{"formula": "SrPb4SeS4", "sg": "Imm2", "xc": "r2SCAN meta-GGA", "reciprocal of the direction-averaged inverse hole effective mass [m₀]": 0.237, "SrPb4Se5–SrPb4S5 mixing energy (Immm endmembers as reference) [meV per atom]": -0.203}
{"formula": "Sr3AsBi", "sg": "Pmmn", "xc": "r2SCAN meta-GGA", "reciprocal of the direction-averaged inverse hole effective mass [m₀]": 0.811}
{"formula": "Ca2CdI6", "sg": "C2/m", "xc": "r2SCAN+D3(BJ)", "reciprocal of the direction-averaged inverse hole effective mass [m₀]": 0.745}
{"formula": "K2CdCl4", "sg": "C2/m", "xc": "DFT (PBEsol)", "remark": "doubtful", "reciprocal of the direction-averaged inverse hole effective mass [m₀]": 1.392}
{"formula": "In2TeSe", "sg": "P-3m1", "case": "free-standing 2D crystal, 1 monolayer", "xc": "rev-vdW-DF2", "reciprocal of the direction-averaged inverse hole effective mass [m₀]": 0.222}
{"formula": "ScGeBiTe4", "sg": "R3m", "xc": "rev-vdW-DF2", "reciprocal of the direction-averaged inverse hole effective mass [m₀]": 0.238}
{"formula": "PbZn3SSe3", "sg": "Pmm2", "xc": "BLYP", "remark": "doubtful", "reciprocal of the direction-averaged inverse hole effective mass [m₀]": 0.718}
{"formula": "InAsS2Se2", "sg": "C2", "xc": "r2SCAN meta-GGA", "reciprocal of the direction-averaged inverse hole effective mass [m₀]": 0.839}
{"formula": "SrCaMg4As2P2", "sg": "Cmmm", "xc": "WC", "remark": "doubtful", "reciprocal of the direction-averaged inverse hole effective mass [m₀]": 0.456}
{"formula": "MgAl2GeN4", "sg": "I-42m", "xc": "r2SCAN+SOC", "remark": "doubtful", "reciprocal of the direction-averaged inverse hole effective mass [m₀]": 0.743}
{"formula": "Zr4Pt4SnGeSi2", "sg": "Pm", "xc": "r2SCAN meta-GGA", "reciprocal of the direction-averaged inverse hole effective mass [m₀]": 0.439, "G_Hill [GPa]": 68.73, "VRH Young's modulus [GPa]": 180.0, "Zr2Pt2GeSi–Zr2Pt2SnSi mixing energy (R3m endmembers as reference) [meV per atom]": 5.526, "isotropic Poisson ratio (VRH)": 0.310, "polycrystalline longitudinal elastic wave velocity vl [km s⁻¹]": 5.060}
{"formula": "Mg4SnSe5", "sg": "Imm2", "xc": "r2SCAN+rVV10", "remark": "doubtful", "reciprocal of the direction-averaged inverse hole effective mass [m₀]": 2.431}
{"formula": "AlB7Sb8", "sg": "Imm2", "xc": "DFT-LDA", "reciprocal of the direction-averaged inverse hole effective mass [m₀]": 0.251}
{"formula": "BaCa3Au2O4Cl2", "sg": "Pm", "xc": "DFT (PBEsol)", "reciprocal of the direction-averaged inverse hole effective mass [m₀]": 2.989, "G_Hill [GPa]": 19.55, "VRH Young's modulus [GPa]": 52.48, "highest Γ-point phonon frequency of the simulation cell [cm^-1]": 606.5, "Ba2AuO2Cl–Ca2AuO2Cl mixing energy (R-3m endmembers as reference) [meV per atom]": 27.91, "isotropic Poisson ratio (VRH)": 0.342}
{"formula": "BPSe4", "sg": "I-4", "xc": "DFT (PBEsol)", "reciprocal of the direction-averaged inverse hole effective mass [m₀]": 0.372, "G_Hill [GPa]": 20.39, "VRH Young's modulus [GPa]": 50.07, "elastic stiffness constant C11 [GPa]": 59.47, "elastic stiffness constant C12 [GPa]": -0.18}
{"formula": "Li2Ba2SbBi", "sg": "P-6m2", "xc": "TASK", "reciprocal of the direction-averaged inverse hole effective mass [m₀]": 0.302}
{"formula": "LiFeHfTiO6", "sg": "R3", "xc": "TASK", "remark": "doubtful", "reciprocal of the direction-averaged inverse hole effective mass [m₀]": 2.897}
{"formula": "Al2B4N5P", "sg": "R3", "xc": "rev-vdW-DF2", "reciprocal of the direction-averaged inverse hole effective mass [m₀]": 1.351}
{"formula": "SrSnSeS", "sg": "Cm", "xc": "r2SCAN meta-GGA", "reciprocal of the direction-averaged inverse hole effective mass [m₀]": 0.144}
{"formula": "CsPdBr3", "sg": "C2/c", "xc": "DFT (PBEsol)", "remark": "doubtful", "reciprocal of the direction-averaged inverse hole effective mass [m₀]": 2.698}
{"formula": "InAl2PSb2", "sg": "Imm2", "xc": "DFT (PBEsol)", "reciprocal of the direction-averaged inverse hole effective mass [m₀]": 0.157, "G_Hill [GPa]": 30.10, "VRH Young's modulus [GPa]": 76.98, "isotropic Poisson ratio (VRH)": 0.279, "polycrystalline longitudinal elastic wave velocity vl [km s⁻¹]": 4.698, "vt (polycrystal) [km s⁻¹]": 2.602}
{"formula": "Cs4RhO4", "sg": "C2/m", "xc": "AM05", "remark": "doubtful", "reciprocal of the direction-averaged inverse hole effective mass [m₀]": 2.608}
{"formula": "Cd2Hg2ZnSe4S", "sg": "Cm", "xc": "r2SCAN meta-GGA", "reciprocal of the direction-averaged inverse hole effective mass [m₀]": 0.128, "Cd2Hg2ZnS5–Cd2Hg2ZnSe5 mixing energy (Cm endmembers as reference) [meV per atom]": 4.277}
{"formula": "CaS2C2O6F6", "sg": "R-3", "case": "sheet, 2 layers", "xc": "DFT-LDA", "reciprocal of the direction-averaged inverse hole effective mass [m₀]": 2.463}
{"formula": "Bi6SeS5Te3", "sg": "Cm", "xc": "rev-vdW-DF2", "reciprocal of the direction-averaged inverse hole effective mass [m₀]": 0.501, "Bi2Se2Te–Bi2S2Te mixing energy (R3m endmembers as reference) [meV per atom]": -1.979}
{"formula": "Cs2SnBr4I2", "sg": "I4/mmm", "xc": "r2SCAN meta-GGA", "remark": "doubtful", "reciprocal of the direction-averaged inverse hole effective mass [m₀]": 1.038}
{"formula": "LiAlSiGeO6", "sg": "P2", "xc": "HLE16", "reciprocal of the direction-averaged inverse hole effective mass [m₀]": 3.116}
{"formula": "CdZnSiGeAs4", "sg": "I-4", "xc": "DFT-LDA", "reciprocal of the direction-averaged inverse hole effective mass [m₀]": 0.081, "G_Hill [GPa]": 36.00, "VRH Young's modulus [GPa]": 92.38, "elastic stiffness constant C11 [GPa]": 105.3, "elastic stiffness constant C12 [GPa]": 53.93, "elastic stiffness constant C13 [GPa]": 55.41}
{"formula": "Tl2MnGeCl6", "sg": "R-3", "xc": "DFT-LDA", "remark": "not the ground state", "reciprocal of the direction-averaged inverse hole effective mass [m₀]": 0.458, "largest local spin magnetic moment μ_spin [μB]": 4.652}
{"formula": "Fr2Zn2Te3", "sg": "C2/m", "xc": "PBEsol+U", "remark": "doubtful", "reciprocal of the direction-averaged inverse hole effective mass [m₀]": 0.914}
{"formula": "InAg3Ga4S8", "sg": "P4/m", "xc": "r2SCAN meta-GGA", "reciprocal of the direction-averaged inverse hole effective mass [m₀]": 0.873, "median of the energy distribution of optical transitions [eV]": 4.990}
{"formula": "Sr5CaO6", "sg": "C2/m", "xc": "r2SCAN+D3(BJ)", "reciprocal of the direction-averaged inverse hole effective mass [m₀]": 0.895}